Simulation summary

When an O vacancy near the interface of amorphous Al2O3 on amorphous SiO2 (2.1 Å into the amorphous Al2O3 from interface 2, at a site bonded to 3 Al) is calculated with TASK (remark: one site in one model; a metastable level in HSE06; the same calculation in HSE06 missed its lab check), the transition level above valence band of amorphous Al2O3 (0/-1) is 4.64 eV and the transition level above valence band of amorphous Al2O3 (-1/-2) is 4.72 eV.